Calculated properties

HSE06 run on maricite-type AgMgVO4, (110) surface plane, O-terminated, with O beneath, from the bulk band edges finished: electron affinity = 4.03 eV
HSE06 run on Cu2CdSiTe2Se2 (Fmm2), (010) surface plane, terminated by half a plane of Cu, with Te beneath, from the bulk band edges finished: electron affinity = 4.36 eV
r2SCAN run on BaSrTi2O6 (I4mm), (100) surface, ending in half a plane of O over BaSrTi2O2, from the bulk band edges finished: electron affinity = 3.97 eV
r2SCAN run on tetragonal perovskite strontium stannate, (100) surface plane, O-terminated, with SrSnO beneath, from the bulk band edges finished: electron affinity = 4.31 eV
r2SCAN run on Hf3TiO8 (I-42m), (001) surface plane, terminated by 2 O, with HfTi beneath, from the bulk band edges finished: electron affinity = 4.17 eV
HSE06 run on SrCuSeF (P4/nmm), (102) surface plane, CuF-terminated, with SrSe beneath, from the bulk band edges finished: electron affinity = 1.79 eV
r2SCAN run on Hg2CdZnS4 (I-42m), (102) surface, ending in S over Hg2CdZnS2, from the bulk band edges finished: electron affinity = 5.17 eV
HSE06 run on Ba2ZnS3 (Pnma), (101) surface, ending in Ba over 2 S and BaS, from the bulk band edges finished: electron affinity = 0.88 eV
HSE06 run on Ba4Zr3TiO12 (P4/mmm), (101) surface plane, terminated by half a plane of BaO, with ZrO2, BaO and ZrO2 beneath, from the bulk band edges finished: electron affinity = 1.96 eV
r2SCAN run on Zn2Sn2AsP3 (C2), (110) surface plane, terminated by half a plane of Zn, with As beneath, from the bulk band edges finished: electron affinity = 3.84 eV
HSE06 run on Al2TeSe4 (I4/m), (101) surface plane, Se-terminated, with Al, Se and Te beneath, from the bulk band edges finished: electron affinity = 4.01 eV
r²SCAN+U run on delafossite cuprous ferrite (R-3m), (11-20) surface plane, CuFeO2-terminated, with CuFeO2 beneath, from the bulk band edges finished: electron affinity = 3.88 eV
r2SCAN run on BaNi4O8 (R-3m), (01-15) surface plane, terminated by 2 O, with 2 Ni beneath, from the bulk band edges finished: electron affinity = 5.73 eV
HSE06 run on C8H16CoO12 (P-1), (001) surface plane, H-terminated, with H and O beneath, from the bulk band edges finished: electron affinity = 2.23 eV
r²SCAN+rVV10 run on Rb2AgCl3 (Pnma), (101) surface plane, Ag-terminated, with 2 Cl beneath, from the bulk band edges finished: electron affinity = 2.77 eV
r²SCAN+U run on trirutile Ta2VO6, (100) surface plane, terminated by 2 O, with O beneath, from the bulk band edges finished: electron affinity = 5.04 eV
r2SCAN run on Ca6HfO8 (Fm-3m), (210) surface plane, O-terminated, with Ca4O2 beneath, from the bulk band edges finished: electron affinity = 0.01 eV
r2SCAN run on Zr2Pd2GaBi (I-42d), (101) surface plane, ZrBi-terminated, with Pd and ZrGa beneath, from the bulk band edges finished: electron affinity = 3.62 eV
HSE06 run on AgCuAl2Te4 (I-4), (101) surface plane, Te-terminated, with Al beneath, from the bulk band edges finished: electron affinity = 3.43 eV
r²SCAN+U+rVV10 run on C4H20MnN4O18V6 (P-1), (001) surface, ending in O (out of V2OH) over V, half a plane of O, O, OH, OH2, CH, V2H (out of V2OH) and CNH, from the bulk band edges finished: electron affinity = 5.94 eV
r²SCAN+U run on 2H-barium manganite (P63/mmc), (10-10) surface plane, Ba-terminated, with O beneath, from the bulk band edges finished: electron affinity = 1.73 eV
r2SCAN run on Y4Zr3O12 (P-1), (001) surface plane, terminated by 2 O, with Zr beneath, from the bulk band edges finished: electron affinity = 2.21 eV
r2SCAN run on orthorhombic CaZrO3 (Pnma), (010) surface, ending in CaO over O, from the bulk band edges finished: electron affinity = 0.42 eV
r²SCAN+rVV10 run on Zn4(P2S6)3 (C2/m), (111) surface plane, terminated by half a plane of S, with S (out of ZnS), Zn (out of ZnS), PS, half a plane of S and S beneath, from the bulk band edges finished: electron affinity = 4.10 eV